Computed values

Calculations on perovskite sodium magnesium hydride with GGA-PBE yield a theoretical direct band gap of 3.33 eV.
Calculations on AsCuMnO₆Sr (space group C2) with r²SCAN yield a theoretical direct band gap of 0.78 eV.
Calculations on BiCsF₄ (space group P3̄m1) with HSE yield a theoretical direct band gap of 6.11 eV, a ρ_calc of 5.75 g cm⁻³ and a signed distance to the hull of all other phases (positive above) of 43 meV atom⁻¹.
With HSE, we obtain for KNaO (space group P4̄3m) a theoretical direct band gap of 3.35 eV.
With r²SCAN, we obtain for Be3Hf2O7 (space group P-421m) a theoretical direct band gap of 4.47 eV.
Calculations on K2FeS2F (space group P-3m1) with r²SCAN yield a theoretical direct band gap of 0.21 eV.
With HSE, we obtain for CCs₃NO (space group R3c) a theoretical direct band gap of 2.25 eV.
Calculations on chalcopyrite-type CuN₂P with r²SCANh yield a theoretical direct band gap of 3.31 eV, a ρ_calc of 5.33 g cm⁻³ and a signed distance to the hull of all other phases (positive above) of -18 meV atom⁻¹.